pristine am-Al2O3 surface, surface Al atom (bonded to 5 O, and to N of the adsorbate; 0.9 Å below the adsorbate-free surface's top heavy atom) beside reacted SiMe3(NMe2) (split into C4H12NSi (on Al and O) and CH3 (on Al)), at a coverage of 0.90/nm² by r2SCAN+rVV10 (remark: one small patch, and a learned potential made the glass; other products may be lower) → minimum Al–O bond length 1.79 Å, Al-O bond length (max) 2.05 Å, surface–adsorbate Al–N bond length 2.20 Å